r2SCAN+rVV10//rev-vdW-DF2 predicts that H<sub>2</sub>O adsorbed on the (10-15) surface of Ru precovered with 1.2 chd per nm² (1.69 nm² cell, chd: 1,3-cyclohexadiene) (remark: the same calculation in rev-vdW-DF2 missed its lab check on clean surfaces) has an adsorption energy (negative if bound) of -0.79 eV.
RPBE//rev-vdW-DF2 gives CH<sub>3</sub>OH adsorbed on Ir(111) already carrying 2.9 PF<sub>3</sub> adsorbates per square nanometre (supercell area of 1.03 nm²) (remark: the same calculation in rev-vdW-DF2 missed its lab check on clean surfaces) an adsorption energy (negative if bound) of -0.02 eV and a change in adsorption energy from the clean surface (positive if weaker) of 0.02 eV.